Computed values

- ScAlN2 (R3m), +1.5% biaxial strain in the (10-10) plane: DFT-PBEsol m$_{e}$* 1.80 m_0
- AlB$_{5}$N$_{3}$P$_{3}$ (Cm, monoclinic): PET-OMAD-S+D3(BJ) (machine-learned potential) E$_{form}$ -0.38 eV atom⁻¹